DFT results

* monoclinic Hg3MgGe2Se8 in C2, +1.6% biaxial strain in the (001) plane, other dimensions held: DFT-PBE conduction-band effective mass 0.09 m0